## C10H8ClP3 (space group P-1)
r2SCAN+D3(BJ) results
hole mass (harmonic mean over directions): 1.903 m_e

## Pb2GeO4 (space group Pnma), on the lattice of Pb2SiO4
r2SCAN results
hole mass (harmonic mean over directions): 1.265 m_e

## Ba3CaTe2Se2 (space group Ima2)
r2SCAN results
hole mass (harmonic mean over directions): 0.467 m_e
energy relative to the Cmmm order: -38.89 meV/atom

## C7H3F2P (space group P2_1/m)
LDA results
remark: doubtful
hole mass (harmonic mean over directions): 4.576 m_e

## CsS3Cl (space group R3m)
PBEsol results
remark: doubtful
hole mass (harmonic mean over directions): 7.543 m_e

## CdPb4Te2Se3 (space group Cm)
GLLB-SC results
hole mass (harmonic mean over directions): 0.399 m_e

## Al2SSe2 (space group I4_1md), at 2 GPa
AM05 results
hole mass (harmonic mean over directions): 0.473 m_e

## Cd4ZnSeTe4 (space group Cm)
r2SCAN results
hole mass (harmonic mean over directions): 0.224 m_e
shear modulus (Hill average): 16.03 GPa
Young's modulus (Hill average): 42.85 GPa
Poisson's ratio (Hill average): 0.337
longitudinal speed of sound in a polycrystal: 3.394 km/s